Simulation summary

[r²SCAN] Mg3Ag4Ge (I4/mmm): Ag 4d electron count per atom (filled states) = 9.9, DOS-weighted average of E − EF over occupied Ag 4d states = -5.53 eV, Ge 4s electron count per atom (filled states) = 1.8, DOS-weighted average of E − EF over occupied Ge 4s states = -8.44 eV, Ge 4p electron count per atom (filled states) = 3.7, DOS-weighted average of E − EF over occupied Ge 4p states = -3.19 eV
[r²SCAN] MAX-phase Mn₂GaC: Mn 3d electron count per atom (filled states) = 5.6, DOS-weighted average of E − EF over occupied Mn 3d states = -2.92 eV, Ga 4s electron count per atom (filled states) = 1.2, DOS-weighted average of E − EF over occupied Ga 4s states = -6.86 eV, Ga 4p electron count per atom (filled states) = 2.4, DOS-weighted average of E − EF over occupied Ga 4p states = -3.96 eV